DFT results

| Compound | Space group | Functional | Formation energy [eV per atom] |
|---|---|---|---|
| trigonal InAl₂Bi₃ | P3m1, No. 156 | PET-OMat-S (machine-learned potential) | 0.09 |